DFT results

Ca2SeTe (R3m); PBEsol; calculated minimum vertical band gap 2.531 eV
GaB3P4 (P-43m); PBEsol; Poisson's ratio from the Hill-averaged bulk and shear moduli 0.182; Vickers hardness (empirical model) 16.98 GPa; speed of sound (longitudinal, polycrystalline) 9.120 km/s; polycrystalline shear wave velocity 5.687 km/s; Debye temperature Θ_D from the average sound velocity 783.5 K
akimotoite (MgSiO3) (R-3); PBE (remark: doubtful); directionally averaged hole effective mass (harmonic mean) 2.316 mₑ
MgAu2SiO4 (P-3m1); PBE (remark: doubtful); lattice parameter c 15.54 angstrom
Li2FeP2S6 (P312), +1.5% isotropic strain within the (0001) plane; PBEsol; magnetization M 0.36 Bohr magnetons per atom
MgTiO3 (R3m); PBE; directionally averaged hole effective mass (harmonic mean) 1.526 mₑ
Rb2PbCl6 (Fm-3m); PBEsol+D3(BJ); Poisson's ratio from the Hill-averaged bulk and shear moduli 0.289; speed of sound (longitudinal, polycrystalline) 2.835 km/s; polycrystalline shear wave velocity 1.544 km/s; Debye temperature Θ_D from the average sound velocity 170.4 K
KLi2AuO2 (Imm2); PBE; calculated minimum vertical band gap 0.709 eV